When Ta2FeNiGe2 (P21/m, no. 11) is calculated with DFT (r2SCAN), the bulk modulus is 196 GPa.
When PbLaS (Pmmn, no. 59) is calculated with r2SCAN+rVV10, the bulk modulus is 62 GPa.
When Nb2Mo2MnBeAlSi (Fmmm) is calculated with DFT (r2SCAN), the bulk modulus is 180 GPa.
We ran r2SCAN+rVV10 on Y2Al2Si2As (R-3m, no. 166) and found that its bulk modulus is 86 GPa.
We ran DFT (r2SCAN) on LiNiBi (P-62m, no. 189) and found that its bulk modulus is 69 GPa.
When Ta29AsN50 (Amm2, no. 38) is calculated with DFT (r2SCAN), the bulk modulus is 252 GPa.
We ran DFT (r2SCAN) on InSiO2(AsO4) (C2, no. 5) and found that its bulk modulus is 80 GPa.
We ran DFT (r2SCAN) on CrTi2N3 (I4/mmm) and found that its bulk modulus is 278 GPa.